Computed values

Crystal, Case, Theory, Remark, Adsorption energy (negative if bound) [eV]
"acetylacetone (enol) adsorbed on AlN(10-10), with one F on each top Al and one H on each top N", molecularly adsorbed at 1.08 per nm², ωB97M-V//r2SCAN+rVV10, not checked against measurements, -0.82